α-cristobalite SiO2(101) surface with 4.9 NH2/nm², band of the scissor of NH2 bonded to Si (the higher in wavenumber of 2 such; 4 modes per cell), cell covering 1.6 square nanometres by r²SCAN+rVV10 (remark: not checked against measurements; one of several forms of this termination) => absolute IR intensity A per cell (E-field perpendicular to the surface) 120 km/mol
the gas-phase reaction ZnMe(OiPr) → ZnMe(OH) + propene by r²SCAN-D4//PBE0-D3(BJ) (remark: not checked against measurements) => reaction enthalpy at 298 K 60.9 kJ/mol
Si, Al_Si–Cr_i, charge +1, spin 2, about Cs symmetry, nucleus: Si with 4 Si at 2.33 to 2.42 Å and 1 Cr at 2.53 Å, 2.53 Å from the atom with the most spin, mean of 2 alike by HSE06 hybrid DFT (remark: the isotropic part lacks core polarization) => isotropic part of the ²⁹Si hyperfine tensor 7.69 MHz, ²⁹Si dipolar hyperfine coupling T (A∥ = a_iso + 2T) 0.90 MHz
amorphous In-Ga-Zn oxide (In:Ga:Zn = 1:1:2), Zn atom (bonded to 4 O; 2.10 Å from the defect) at an O vacancy (charge +2; the missing O was bonded to 1 Ga and 2 Zn; nearest metals Zn at 1.9 Å, Zn at 2.1 Å, Ga at 2.6 Å, Ga at 3.1 Å and Zn at 3.2 Å) by LAK on r²SCAN geometries (remark: such values missed their lab check; a learned potential made the glass) => ⁶⁷Zn quadrupole coupling constant (C_Q) -21.7 MHz
rutile TiO2, (111) film strained 25% of the way to the lattice of IrO2, space group C2/m by HSE06 on r²SCAN+rVV10 geometries (remark: not checked against measurements; its symmetry isn't settled) => computed Eg 3.41 eV
Ga-doped layered hexagonal Al0.75Sc0.25N (16.7% of cation sites, layers held flat), pinned to the wurtzite polymorph's (0001) surface mesh, biaxial in-plane strain of -3%, cation disorder from a single Al28Sc12Ga8N48 SQS by r2SCAN meta-GGA (remark: not checked against measurements) => a lattice parameter 3.134 Å, c-axis lattice parameter 5.029 Å
the reaction cyclo[C(CH2)CCCCHCH]* + O* → cyclo[C(CH)CCCCHCH]* + OH* on Ru(10-15) by harmonic transition-state theory on RPBE//rev-vdW-DF2 => log10(kf/s⁻¹) at 200 °C, per site at unit coverages -2.7, log10(kf/s⁻¹) at 300 °C, per site at unit coverages 0.1, log10(kf/s⁻¹) at 400 °C, per site at unit coverages 2.1, log10 of the reverse rate coefficient in s⁻¹ per surface site at 300 °C, for unit coverages of the reacting species 4.3
wurtzite GaN with Dy on 16.7% of the cation sites, stress-free, one quasi-random Ga40Dy8N48 cell, single domain by r²SCAN+rVV10 => clamped-ion piezoelectric stress constant e33 -0.87 C m⁻², e33^int 2.13 C m⁻², C33 at fixed internal atomic coordinates 391 GPa
amorphous InGaZnO4 generated with a cooling rate of 270 K/ps, O atom (bonded to 1 In and 2 Ga; 3.34 Å from the defect) at an O vacancy holding one H (charge +1; as H on metal; the missing O was bonded to 2 In and 2 Ga; nearest metals Ga at 1.8 Å, In at 2.1 Å, Ga at 2.3 Å, In at 2.5 Å and In at 3.6 Å) by r2SCAN meta-GGA (remark: such values missed their lab check; a learned potential made the glass) => ¹⁷O C_Q 5.67 MHz, electric-field-gradient (EFG) asymmetry η 0.19
F on O's site in amorphous In-Ga-Zn oxide (In:Ga:Zn = 5:1:6), at an O site originally bonded to Zn at 2.02 Å, In at 2.14 Å, Zn at 2.24 Å, In at 2.36 Å by r2SCAN meta-GGA (remark: a learned potential made the glass; not checked against measurements; one site in one model) => ΔE for filling V_O with ½F2 (q = 0 → +1, EF = E_CBM, negative if favorable) -4.83 eV, ΔE for filling V_O with ½F2 (q = +2 → +1, EF = E_CBM, negative if favorable) -4.18 eV
Cl⁻ + BiCl2⁺ ion-pair channel of gas-phase BiCl3 under electron impact by B2GP-PLYP-D3(BJ)//ωB97X-D3(BJ) (remark: not checked against measurements) => thermodynamic threshold energy at 0 K 7.85 eV
amorphous Al2O3 with 7.2 OH per nm², reaction O-H* + HfCl4 → O-HfCl3* + HCl at a full inhibitor layer of butylphosphonic acid (bound by BuPO3H2 + OH* → PC4H10O3* + H2O; 5.4 per nm²), less one molecule per cell,, 1.11 nm² cell by r²SCAN+rVV10 (remark: not checked against measurements; from a constrained structure, not a true saddle; one patch of a glass that a learned potential made; the products lie above the transition state; the reference layer relaxed to a lower form; the slab has a lower form; the top may be a constrained point on the way into the layer) => ΔETS (vs. separated reactants) -0.31 eV, change in transition-state energy due to the inhibitor (inhibited − uninhibited, most favorable site on each) 1.38 eV
rock salt Al0.75Sc0.25N with Ca on 2.08% of the cation sites and Zr on 2.08% of the cation sites, stress-free, one quasi-random Al34Sc12ZrCaN48 cell by DFT (PBEsol) (remark: not checked against measurements) => a lattice parameter 4.204 Å
free-standing graphene with a single C vacancy, in a periodic sheet of 71 atoms by rev-vdW-DF2 on r²SCAN+rVV10 geometries => total spin moment Ms 1.85 μ_B
alpha-Si3N4, Hf_Si, Wyckoff position 6c, coordinated by 4 N at an average distance of 1.74 Å by DD-RSH-CAM => emission linewidth at room temperature for hole capture by the -1 charge state 0.73 eV
decomposition of adsorbed cyclo[CH2CH2CHCHCH] to adsorbed cyclopentadiene and an adsorbed hydrogen atom on the Co/Si-terminated (110) face of CoSi2 by optB88-vdW//rev-vdW-DF2 (remark: the same calculation in rev-vdW-DF2 missed its lab check; the barrier may be too low, as DFT didn't follow the whole path) => Ea from the adsorbed reactant 0.86 eV
baddeleyite-type HfO2, V_Hf, charge -3, spin 1/2, about C1 symmetry, nucleus: Hf with 7 O at 1.91 to 2.30 Å, 2.09 Å from the atom with the most spin by HSE06 hybrid DFT (remark: this charge is never the stable one; the isotropic part lacks core polarization) => smallest-magnitude principal value of the ¹⁷⁷Hf hyperfine tensor -17.0 MHz, ¹⁷⁷Hf HFC principal value Aii (second largest in magnitude) -19.6 MHz, ¹⁷⁷Hf A-tensor eigenvalue of largest magnitude -21.2 MHz
reaction SiO* → O* + Si* on Mo/Si-terminated tetragonal MoSi2(110) by rev-vdW-DF2 (remark: not checked against measurements) => reaction energy for separately adsorbed reactants and products -0.46 eV
the reaction Al(CH3)2* + MoO2I2* → Al(CH3)2I* + MoO2I* on Mo(321) by rev-vdW-DF2 (remark: this method missed its lab check; the barrier may be too low, as DFT didn't follow the whole path; only an estimate, as no saddle converged; the top lies below the separated reactants or products) => activation energy relative to the separately adsorbed reactants 0.20 eV
gaseous Sn(dmamp)2, name: bis(1-dimethylamino-2-methyl-2-propoxo)tin by binary-encounter-Bethe (BEB) theory on Hartree-Fock orbitals with an ωB97M-V threshold (remark: not checked against measurements) => total EI cross section (50 eV) 39.0 Å², total EI cross section (70 eV) 41.8 Å², total EI cross section (100 eV) 41.1 Å², total EI cross section (200 eV) 32.9 Å², total EI cross section (500 eV) 19.4 Å², total EI cross section (1000 eV) 11.8 Å²
decomposition of chemisorbed or physisorbed CH3CHCH2 to surface-bound CH2CHCH2 and H on Al/Co-terminated CoAl(110) by rev-vdW-DF2 (remark: this method missed its lab check) => Ea from the adsorbed reactant 0.52 eV, Ea,app (from the gas-phase reactant) -0.87 eV
cubic BAs [F-43m, cubic], H_i–H_i, charge 0, C3v symmetry, local vibrational mode: the 4th highest of 6, 2-fold degenerate by r2SCAN meta-GGA (remark: the cell may be too small; may lie within the host's longitudinal optical band) => harmonic vibrational wavenumber 762 cm^-1
RuSi [Pm-3m, cubic], interstitial F diffusion, rate-limiting transition state for 3D diffusion, F with 1 Si and 2 Ru neighbors by r2SCAN meta-GGA => lower F vibrational frequency ħω normal to the jump path in a rigid host lattice 35 meV, vibrational quantum of F for the higher of two modes orthogonal to the reaction coordinate (rigid host) 70 meV
pristine (010) facet of Pnma NiSi (smallest lattice constant b), Si atom (in SiH3; bonded to 3 H, and to 2 Ni and Si of the surface) of reacted SiH3Cl (split into SiH3 (on Ni and Si) and Cl (on Si)), surface concentration Γ = 0.89 nm⁻² by RPBE ΔSCF on r²SCAN+rVV10 geometries (remark: its lab check passed, but had no case like this; the thin slab distorts; the surface is metastable, as it has a lower form; other products may be lower) => Fermi-referenced Si 2p3/2 XPS binding energy calibrated to a single measured peak 100.12 eV, EB(Si 2p3/2) − EB(substrate Si 2p3/2) 0.44 eV
amorphous Ga-Zn mixed oxide with a molar Ga-to-Zn ratio of 1:2, O vacancy (charge +1; the missing O was bonded to 1 Ga and 2 Zn; nearest metals Zn at 1.6 Å, Ga at 1.8 Å, Zn at 2.4 Å, Ga at 3.2 Å and Zn at 3.4 Å) by r2SCAN meta-GGA (remark: not checked against measurements; a learned potential made the glass; this form is never the stable one in HSE06) => square root of the second central moment of the full EPR spectrum due to In, Ga and H hyperfine interactions 52.6 mT, overall ESR hyperfine broadening from In, Ga and H nuclei (standard deviation σ, single dominant nucleus excluded) 1.1 mT, spin participation number divided by the number of atoms in the cell (N ≈ 160) 0.052
Al_6 cluster on the clean GaN(10-10) surface, lowest-energy geometry found, no chemical reaction with the support by rev-vdW-DF2 (remark: the same calculation in r2SCAN+rVV10 missed its lab check; a larger cell may hold a lower, longer shape; the flat form isn't level) => energy gain per atom on clustering of isolated adatoms (positive if clustering is favourable) 0.62 eV, reaction energy for cluster(N) → cluster(N−1) + isolated adatom, all adsorbed 0.59 eV, E_f/atom, referenced to the bulk metal -0.17 eV, per-atom atomization energy of the supported cluster, to free atoms and the bare surface 3.51 eV, fragmentation energy into adsorbed clusters of 4 and 2 atoms 0.95 eV, fragmentation energy into adsorbed clusters of 3 and 3 atoms 1.41 eV
gas-phase dissociative electron attachment e⁻ + Zr(OEt)2 → Zr(OEt)⁻ + OEt by ωB97M-V//ωB97X-D3(BJ) (remark: not checked against measurements; a ground state's spin is unsure; spin-contaminated; a structure keeps a stray imaginary mode) => thermodynamic threshold energy at 0 K 4.49 eV
pair of neutral Li and B atoms in vacuum, lowest-energy electronic solution found, head-on encounter, energy as ECM by scalar-relativistic CCSD(T) (remark: not checked against measurements) => distance of closest approach at 1 eV 1.418 Å, distance of closest approach at 3 eV 1.246 Å, distance of closest approach at 10 eV 0.942 Å, distance of closest approach at 30 eV 0.639 Å, distance of closest approach at 100 eV 0.4126 Å, distance of closest approach at 300 eV 0.2531 Å
amorphous mixed oxide of indium, gallium and zinc in the atomic proportions 1:3:2, O atom (bonded to 1 Ga and 2 Zn; 2.44 Å from the defect) at interstitial H (charge -1; as H on metal; nearest metals Ga at 1.5 Å, Zn at 2.5 Å, In at 2.5 Å, Ga at 3.0 Å and Zn at 3.4 Å) by r2SCAN meta-GGA (remark: such values missed their lab check; a learned potential made the glass; usually not the lowest form at this charge) => ¹⁷O C_Q 6.73 MHz, electric-field-gradient (EFG) asymmetry η 0.31
CNH2 adsorbed on Cu(111) by RPBE//rev-vdW-DF2 (remark: the same calculation in rev-vdW-DF2 missed its lab check) => formation energy E_f with respect to gaseous CH4, NH3 and H2 3.02 eV
HfN [Fm-3m], Si on Hf's site, rich limits set by the pure elements or spontaneous vacancies, ignoring other compounds by RPBE on r²SCAN geometries (remark: not checked against measurements) => defect formation energy of dissolved Si, Hf-rich chemical potentials, bulk Si reference 4.13 eV, defect formation energy of dissolved Si, N-rich chemical potentials, bulk Si reference 3.36 eV
gas-phase reaction BMe2(OiPr) → BMe2 + OiPr by a collision-limit estimate on ωB97M(2)//PBE0-D3(BJ) (remark: not checked against measurements) => log10 of the upper-bound first-order rate constant (s⁻¹) in the high-pressure limit at 200 °C -44.3, log10 of the upper-bound first-order rate constant (s⁻¹) in the high-pressure limit at 300 °C -33.0, log10 of the upper-bound first-order rate constant (s⁻¹) in the high-pressure limit at 400 °C -25.2